DFT results

Pd (111)/TiSi2 (111) (C54 structure); r²SCAN+rVV10; interlayer distance at the interface: 1.40 Å
Ni(111) on Si2N2O(010) (sinoite structure); r²SCAN+rVV10; interlayer distance at the interface: 1.52 Å
Al (001)/WO3 (010) (monoclinic tungsten trioxide type); r²SCAN+rVV10; interlayer distance at the interface: 1.04 Å
CuAu (101)/AlF3 (11−20) (rhombohedral trifluoride type); r²SCAN+rVV10; interlayer distance at the interface: 2.21 Å
Ni (111)/BaO-terminated BaTiO3 (001) (cubic perovskite type); r²SCAN+rVV10 (remark: the interface didn't stay intact); interlayer distance at the interface: 2.35 Å
RuAl (110)/Mo-terminated SrMoO3 (001) (cubic perovskite type); r²SCAN+rVV10; interlayer distance at the interface: 2.15 Å
Cr (110)/Mg2SiO4 (100) (olivine type); r²SCAN+rVV10; interlayer distance at the interface: 2.11 Å
Ag (001)/HfO2 (111) (baddeleyite structure); r²SCAN+rVV10; interlayer distance at the interface: 2.04 Å
Cr(110) on HfO2(110) (polar orthorhombic hafnia structure); r²SCAN+rVV10; interlayer distance at the interface: 1.44 Å
NiAl (110)/TaN (001) (rock salt structure); r²SCAN+rVV10; interlayer distance at the interface: 2.05 Å
Pd (001)/Si2N2O (010) (sinoite type); r²SCAN+rVV10; interlayer distance at the interface: 1.60 Å
Ta (110)/Ca-terminated CaTiO3 (010) (orthorhombic perovskite type); r²SCAN+rVV10; interlayer distance at the interface: 2.22 Å
Ir (001)/Na2O (110) (antifluorite type); r²SCAN+rVV10; interlayer distance at the interface: 2.29 Å
In (101)/Na2O (111) (antifluorite type); r²SCAN+rVV10; interlayer distance at the interface: 2.60 Å
Pb (111)/PbWO4 (101) (scheelite type); r²SCAN+rVV10; interlayer distance at the interface: 2.87 Å
Co (0001)/C-terminated WC (0001) (tungsten carbide type); r²SCAN+rVV10; interlayer distance at the interface: 1.44 Å